crystal  system  functional  remark  defect concentration for a 10% reduction in lattice thermal conductivity at 300 K [cm^-3]  defect concentration for a 50% reduction in lattice thermal conductivity at 300 K [cm^-3]
β-silicon carbide  In_C, charge state +2, 3 unpaired electrons, free-carrier scattering neglected  r2SCAN + T-matrix and Boltzmann transport  this method missed its lab check on dopants that give free carriers; the defect's scattering is probably a little low; leaves out scattering by the defect's spin or reorientation; may not be converged in the phonon mesh  3e+18  4.6e+19